At the r2SCAN level, an orthorhombic Au6CuAl2(010) slab in Fmmm (11.2 Å thick film) shows a DOS within ~0.2 eV of EF of 0.279 states/eV per atom. According to PBEsol, an orthorhombic Hf2TiMoN2(010) slab in Amm2 (14.9 Å thick film) has an E_surf of 2.65 J/m2. At the HSE06 level, the Ru_Ir defect in tetragonal CaIr2Ge2 in I4/mmm (on 1 of 10 sublattice sites) shows a DOS within ~0.4 eV of EF of 0.236 states/eV per atom. At the PBEsol level, monoclinic SrCaZn2Sn2 in C2/m (remark: doubtful) shows a unit-cell edge length c of 8.233 Å. According to vdW-DF-cx, an orthorhombic La3AuAg3(100) slab in Imm2 (9.3 Å thick film) (remark: doubtful: it includes the strain energy of another functional's geometry) has an E_surf of 1.22 J/m2. According to PBEsol, a (100)-oriented slab of Zn2Ge3O8 (about 10 Å thick, orientation given in the ordered crystal's axes, with copper in place of the outermost zinc) has a mean nearest-neighbor separation of 1.882 Å, a thickness d from the bottommost to the topmost atom of 7.684 Å and a nearest-neighbor distance between a substituted site and the rest of the film of 1.845 Å. At the LDA level, cubic Fe4Co8InGa3 in Pm-3m (remark: doubtful: it includes the strain energy of another functional's geometry) shows an excess enthalpy over a mechanical mixture of Fm-3m FeCo2Ga and Fm-3m FeCo2In of 8.803 meV atom⁻¹. According to PBEsol, the Se_i (q = 0) defect in monoclinic Cd5SSeTe3 in Cm (relative to the pure elements, supercell of 30 atoms) has an E_f of 0.81 eV. At the HSE06 level, a (001)-oriented slab of SrIr4Ga2Ge4 (about 9 Å thick, orientation given in the ordered crystal's axes, with silicon in place of the outermost germanium) shows a theoretical bandgap energy of 0.00 eV. At the r2SCAN level, a monoclinic Pd2NiF8(100) slab in C2/m (8.9 Å thick film) (remark: not the ground state) shows an E_surf of 0.95 J/m2. According to HSE06, monoclinic Pt2Fe3Si2 in C2/m (remark: doubtful: it relaxed to a cell whose proportions differ from the given one's by over 8%) has a DOS within ~0.4 eV of EF of 0.259 states/eV per atom, a spin polarisation of the electronic states near the Fermi level of -11.68 % and a largest on-site spin moment of 3.097 μB. According to PET-OMat-S+D3(BJ) (machine-learned potential), a neutral Ti interstitial in Hf2TiGeO8 in P2 (36-atom cell, from the pure elements) has an E_f of 0.37 eV. According to MACE-MPA-0 (machine-learned potential), the v_As (q = 0) defect (site 5 of 5) in monoclinic ordered GaP0.375As0.625 in Cm (relative to the pure elements, supercell of 32 atoms) has an E_f of 2.70 eV. At the PET-OMAD-S (machine-learned potential) level, a tetragonal Nb4GaGe(101) slab in P4/mcc (8.0 Å thick film) shows an E_surf of 2.21 J/m2. At the optB86b-vdW level, the Hg_Al defect in cubic Pt7Al in Fm-3m (on 1 of 4 sublattice sites) (remark: doubtful: it includes the strain energy of another functional's geometry) shows a ΔE_sub of 2.40 eV. At the LDA level, trigonal AuAg4In in P3m1 (remark: doubtful: it includes the strain energy of another functional's geometry) shows a ΔHf of 0.04 eV per atom. At the r2SCAN level, the Ti_i (q = 0) defect in hexagonal TiVInC in P63mc (32-atom host supercell) (remark: doubtful: a missing or small moment may come from starting with too little spin, or none) shows a DOS within ~0.4 eV of EF of 0.554 states/eV per atom. According to PBEsol, tetragonal titanium monophosphide in I41md has a theoretical bandgap energy of 0.00 eV. At the MACE-MPA-0 (machine-learned potential) level, the In_Pb defect (next to 6 Te) in monoclinic Pb3Sn3SeTe5 in P2/m (on 1 of 6 sublattice sites) shows a ΔE_sub of 0.29 eV. At the r2SCAN level, triclinic ordered Cs0.5Rb0.5Se3 in P1 shows a hole eff. mass (directional harmonic avg.) of 1.949 m_e and an excess enthalpy over a mechanical mixture of P-1 CsSe3 and P-1 RbSe3 of 3.142 meV atom⁻¹. According to PBEsol, the v_Pd (q = 0) defect in orthorhombic Sc2Pd2Ga in Immm (relative to the pure elements, supercell of 30 atoms) has an E_f of 2.18 eV. At the PBEsol level, CdHg4SSe4 in Imm2 shows an arithmetic mean of the Voigt and Reuss shear moduli of 14.49 GPa, an E_VRH of 39.85 GPa, a Poisson's ratio (Voigt–Reuss–Hill average) of 0.375, a longitudinal sound speed in the polycrystalline material of 3.109 km s⁻¹, a S-wave velocity of the polycrystalline material of 1.391 km s⁻¹ and an elastic-constant Debye temperature TD of 153.9 K. According to SOGGA, a tetragonal ScMn2Ga4(101) slab in I4/mmm (11.9 Å thick film) has an electron work function of 4.57 eV. According to PBEsol, a tetragonal RuRh2(001) slab in I4/mmm (17.0 Å thick film) has an electron work function of 4.96 eV.